Calculated properties

Formula  Space group  System  Method  Remark  Energy of substitution [eV]
RbK₂LaBr₆  R3  Y_La defect, 1 out of 4  r²SCAN+D3(BJ)-ATM  -  0.29
Sn2Ge9Si  Cm  Pb substituting for Sn (next to 4 Ge), 1 in 4  SevenNet-l3i5 (machine-learned potential)  -  0.63
ZrTiTe4  P2/m  Na substituting for Ti, 1 in 4  HSE06+D3(BJ)  -  2.39
hexagonal Mg₃BN₃  -  Au_B defect, 1 out of 6  MACE-MPA-0 (machine-learned potential)  -  3.84
Zr₃Pt₂PdZn₃  P31m  Hg_Zn defect, 1 out of 9  SevenNet-l3i5 (machine-learned potential)  -  0.40
A-type Y₂O₃  -  Ti_Y defect, 1 out of 18  PET-OMat-S (machine-learned potential)  -  1.94
PdPt₃S₄  P4₂/m  As_S defect, 1 out of 16  PET-MAD-S 1.6 (machine-learned potential)  -  0.71
Sr₄SnO₆  R3̄c  Ge_Sn defect, 1 out of 4  HSE06  -  -0.18
Sb2AsS2  C2/m  C substituting for As, 1 in 6  rev-vdW-DF2  doubtful: it includes the strain energy of another functional's geometry  3.14
InGa₅Sb₆  P2  Ti_Ga defect (site 2 of 3), 1 out of 10  PBEsol  -  1.11
HfS₃  P2₁/m  Zr_Hf defect, 1 out of 12  PET-OMAD-S+D3(BJ) (machine-learned potential)  -  -0.11
Sc₃RhGa₃Si₂  P31m  Zr_Sc defect, 1 out of 9  PBEsol  -  0.25
CaCrF₅  C2/c  In_Ca defect, 1 out of 4  PBEsol  -  6.01
TiTa₃Nb₂C₃  P3m1  Mo_Ta defect (site 1 of 3), 1 out of 12  r2SCAN  -  0.69
Mn2CoSi  Pmmm  Ni substituting for Si, 1 in 8  r2SCAN  doubtful  1.17
MgRh₅Zn₄  P4/mmm  Al_Zn defect (site 2 of 2), 1 out of 16  PET-OMat-S (machine-learned potential)  -  -1.72
NaInSb  P1  Sn_Sb defect (8-fold site), 1 out of 12  SevenNet-l3i5+D3(BJ) (machine-learned potential)  doubtful  0.40
CuHg₂InS₄  Pmn2₁  Ge_In defect, 1 out of 4  HSE06  doubtful: it includes the strain energy of another functional's geometry  2.01
GeS₂  I4̄2d  Ti_Ge defect, 1 out of 10  HSE06  -  -2.31
RbCoF₃  P4/mmm  Fe_Co defect, 1 out of 6  r2SCAN  doubtful: it includes the strain energy of another functional's geometry  -2.14
InNbO4  C2/m  Cd substituting for In, 1 in 6  r²SCAN+rVV10  doubtful: it includes the strain energy of another functional's geometry  3.49
Y₂IrPt₃Al₄  P4̄m2  La_Y defect, 1 out of 8  PET-OMat-S (machine-learned potential)  -  0.12
YMnGeO₅  P1̄  Al_Ge defect, 1 out of 4  HSE06  -  -2.16
TiAl3-type TaPd₃  -  Sn_Pd defect (site 2 of 2), 1 out of 27  HSE06  -  1.20